[hybrid DFT (HSE06)] Ti6IrBi (Pm-3, No. 200) (remark: without LO-TO splitting): highest Γ-point phonon frequency = 348 cm^-1
[DFT (r2SCAN)] NaTl3Br4 (Cmmm) (remark: without LO-TO splitting): highest Γ-point phonon frequency = 114 cm^-1
[SevenNet-0 (machine-learned potential)] TiW2C2 (Immm, No. 71) (remark: without LO-TO splitting): highest Γ-point phonon frequency = 562 cm^-1
[PET-OMAD-S (machine-learned potential)] BeCd2ZnTe4 (R3m, No. 160), (0001) biaxial strain, ε = +3% (remark: without LO-TO splitting): highest Γ-point phonon frequency = 463 cm^-1
[PET-OMat-S (machine-learned potential)] Mo6RuAg (Pm-3, No. 200) (remark: without LO-TO splitting): highest Γ-point phonon frequency = 248 cm^-1
[DFT (PBEsol)] Sc2Mn3Fe (R-3m, No. 166) (remark: without LO-TO splitting): highest Γ-point phonon frequency = 334 cm^-1
[hybrid DFT (HSE06)] ScNi5 (F-43m, No. 216), (111) biaxial strain, ε = -0.8% (remark: without LO-TO splitting): highest Γ-point phonon frequency = 406 cm^-1
[DFT (r2SCAN)] ZrNb5 (Cmmm, No. 65), 7.5 GPa (remark: without LO-TO splitting): highest Γ-point phonon frequency = 221 cm^-1
[PET-OMAD-S (machine-learned potential)] BePbSn2Te4 (P2/m) (remark: without LO-TO splitting): highest Γ-point phonon frequency = 177 cm^-1
[DFT (PBEsol)] HfNbCu (P4/nmm), on the lattice of HfMoCu (remark: without LO-TO splitting): highest Γ-point phonon frequency = 247 cm^-1
[DFT (r2SCAN)] NiPdZn10 (C2/m, No. 12) (remark: without LO-TO splitting): highest Γ-point phonon frequency = 227 cm^-1
[DFT (PBEsol)] Zr4TiGa (P4/mmm) (remark: without LO-TO splitting): highest Γ-point phonon frequency = 226 cm^-1